amorphous Al0.5Ca0.5O0.91N0.23 on Si3Ge | r2SCAN (remark: a learned potential made the glass; this method failed its lab check) | insulator density: 2.921 g/cm³ | insulator's optical permittivity: 3.241
BaV8O21 (P-1), tungsten replacing vanadium (W_V), 2i site at (0.46, 0.18, 0.08) | r2SCAN with HSE06 band edges (remark: further charges may be stable) | transition level below conduction band (+1/0): 0.11 eV
Ba2CdAs2 (Cmc21) | r2SCAN with spin–orbit coupling (remark: The undoped crystal's own electrons and holes change the coefficient by 10 μV/K or more up to 10¹⁸ per cm³ at 900 K, and the second set's often at heavier doping and lower temperature too. Those values hang on the gap, and on giving electrons and holes the same relaxation time. r2SCAN usually makes a gap too narrow. HSE06 gives these bands a gap of 1.03 eV) | undoped Seebeck coefficient (a, 600 K): -9 μV/K
IrGa2 (Cmcm), electrons | r2SCAN with spin–orbit coupling (remark: The undoped crystal's own electrons and holes change the coefficient by 10 μV/K or more up to 10²¹ per cm³ at 300 K, up to 10²¹ at 600 K and up to 10²¹ at 900 K, and the second set's often at heavier doping and lower temperature too. Those values, of which some even have their sign reversed, hang on the overlap, and on giving electrons and holes the same relaxation time. HSE06 gives these bands no gap) | Seebeck coefficient at 300 K (doping 1e+21 per cm³): 2 μV/K
Y5Ga2Al (I4/mcm) | r2SCAN | quadrupole coupling size (Al): 2.28 MHz | highest NQR line (Al): 0.685 MHz
TiMnPt6 (P63/mmc) | r2SCAN | field gradient's asymmetry (Mn): 0.09
HgCdS2 (P3m1) | r2SCAN+rVV10 | rms displacement at 298 K (Hg, c): 0.186 Å | rms displacement at 298 K (Hg, perpendicular to c): 0.191 Å | rms displacement at 298 K (Cd, c): 0.151 Å | rms displacement at 298 K (Cd, perpendicular to c): 0.141 Å | rms displacement at 298 K (S, c): 0.136 Å | rms displacement at 298 K (S, perpendicular to c): 0.136 Å
Pnnm RuAs2(101)/Imma Zn2SnO4(001) [spinel (100)] heterostructure | r2SCAN+rVV10 with HSE06 band edges | valence offset (film less substrate): 2.30 eV | conduction offset (film less substrate): 0.43 eV
P-4m2 AlInP2(112) [zincblende (110)]/F-43m SiGe(110) heterostructure, lattice match 2 | r2SCAN+rVV10 with dielectric-dependent hybrid r2SCAN band edges (remark: not checked against measurements) | conduction offset (film less substrate): 0.34 eV
La2YPt2AgIn3 (Amm2) | r2SCAN | field gradient Vzz (Pt): 42.3 ×10²¹ V/m² | field gradient's asymmetry (Pt): 0.03
B-diniobium pentoxide (C2/c), interstitial niobium (Nb_i), at the defect's most favorable μ limit | r2SCAN with HSE06 band edges (remark: further charges may be stable) | formation energy with Fermi level at valence band top (charge +5): -15.00 eV | formation energy with Fermi level at valence band top (charge +4): -11.75 eV | formation energy with Fermi level at valence band top (charge +3): -8.44 eV | formation energy with Fermi level at valence band top (charge +2): -5.08 eV | formation energy with Fermi level at valence band top (charge +1): -1.64 eV
FeCo5Pt12 (Cmmm) | r2SCAN with spin–orbit coupling | orbital moments (spins along b, Fe): 0.064 μB | orbital moments (spins along c, Fe): 0.058 μB
Sc4Te5S (C2/m) | r2SCAN with spin–orbit coupling (remark: The undoped crystal's own electrons and holes change the coefficient by 10 μV/K or more up to 10²¹ per cm³ at 300 K, up to 10²¹ at 600 K and up to 10²¹ at 900 K, and the second set's often at heavier doping and lower temperature too. Those values, of which some even have their sign reversed, hang on the overlap, and on giving electrons and holes the same relaxation time. r2SCAN can close a real gap) | undoped Seebeck coefficient (best conducting, 300 K): 13 μV/K | undoped Seebeck coefficient (best conducting, 600 K): 8 μV/K | undoped Seebeck coefficient (best conducting, 900 K): 3 μV/K | undoped Seebeck coefficient (second, 300 K): 3 μV/K
Pm-3m MgPd(100) deposited on Ia-3 In2O3(100) | r2SCAN+rVV10 | interface dipole: -2.05 eV
K3NaTh2O6 (C2/c), vanadium replacing thorium, 4e site at (0, 0.25, 0.25), most favorable growth conditions for the defect | r2SCAN with HSE06 band edges | formation energy with Fermi level at valence band top (charge +1): 0.01 eV | formation energy with Fermi level at valence band top (charge 0): 2.68 eV | formation energy with Fermi level at valence band top (charge -1): 6.26 eV | formation energy with Fermi level at valence band top (charge -2): 10.76 eV
Sc5Co2Sn (I4/mcm) | r2SCAN | field gradient Vzz (Co): 3.78 ×10²¹ V/m² | field gradient's asymmetry (Co): 0.62 | quadrupole coupling size (Co): 38.4 MHz | highest NQR line (Co): 7.89 MHz | field gradient Vzz (Sn): 5.67 ×10²¹ V/m² | field gradient's asymmetry (Sn): 0.11